First-principles data

r2SCAN meta-GGA gives Tl<sub>3</sub>PO<sub>4</sub> (space group No. 173) a Kurtz–Perry effective second-harmonic generation coefficient d<sub>KP</sub> of 4.85 pm/V, a max. d<sub>SHG</sub> (all polarizations parallel) of 11.6 pm/V and a Miller's rule coefficient Δ of 0.140 pm/V. r2SCAN meta-GGA gives BeZnSi<sub>2</sub>N<sub>4</sub> (space group No. 82) a Kurtz–Perry effective second-harmonic generation coefficient d<sub>KP</sub> of 2.11 pm/V, a max. d<sub>SHG</sub> (all polarizations parallel) of 2.89 pm/V and a Miller's rule coefficient Δ of 0.045 pm/V.